compound  method  remark  result
P42/mnm IrO2(100) on P63/mmc V2AlC(0001)  r2SCAN+rVV10  -  work of separation W_sep 5.69 J/m²; minimum interfacial distance 1.85 Å; contact potential 1.21 eV
SrCl₂(110) covered by LaOF(100)  r2SCAN+rVV10  -  work of separation W_sep 0.66 J/m²; minimum interfacial distance 2.40 Å; dipole-induced potential shift at the interface -0.73 eV
P21/c NdSe2(100) on P4mm BaTiO3(100)  r2SCAN+rVV10  -  work of separation W_sep 0.79 J/m²; minimum interfacial distance 2.76 Å; dipole-induced potential shift at the interface -0.81 eV
Pt(001)/rutile-type GeO₂(110) interface  r2SCAN+rVV10  this method failed a lab check: a work of adhesion's change between two substrates  work of separation W_sep 1.36 J/m²; W_adh (upper limit 2 × metal surface energy) 1.36 J/m²; equilibrium wetting angle θeq 117 deg
Ti₂C(111) covered by 1T'-MoTe₂(001)  r2SCAN+rVV10  -  work of separation W_sep 2.22 J/m²; minimum interfacial distance 2.68 Å; contact potential 0.02 eV
P21/c La2Si2O7(011) on F-43m SiC(110)  r2SCAN+rVV10  -  work of separation W_sep 1.13 J/m²; minimum interfacial distance 1.64 Å; dipole-induced potential shift at the interface -2.91 eV
CdCN₂(011̄2) covered by Ba₃As₁₄(010)  r2SCAN+rVV10  -  work of separation W_sep 0.44 J/m²; minimum interfacial distance 2.63 Å; dipole-induced potential shift at the interface 0.60 eV
As₂S₃(010) covered by YGa₂(101̄1)  r2SCAN+rVV10  this method failed a lab check: work of separation  work of separation W_sep 0.94 J/m²
P63/mmc Zr(10-11) on R-3m NaN3(01-12)  r2SCAN+rVV10  this method failed a lab check: work of separation  work of separation W_sep 3.01 J/m²
orthorhombic BaTiO₃(010) covered by InP(110)  r2SCAN+rVV10  -  work of separation W_sep 1.12 J/m²; minimum interfacial distance 2.22 Å; dipole-induced potential shift at the interface 1.56 eV
I41/amd HfSiO4(100) on P63mc CdS(10-10)  r2SCAN+rVV10  -  work of separation W_sep 0.45 J/m²; minimum interfacial distance 2.41 Å; dipole-induced potential shift at the interface -0.69 eV
Fm-3m Au(111) on Pnma Sr2Sn(100)  r2SCAN+rVV10  this method failed a lab check: work of separation  work of separation W_sep 1.89 J/m²